Computed values

We ran r2SCAN on HfTiZr3N5 (Imm2) (remark: doubtful: it includes the strain energy of another functional's geometry) and found that its alloy formation enthalpy from the Immm parent compounds Hf2Zr3N5 and Ti2Zr3N5 is 0.909 meV/atom.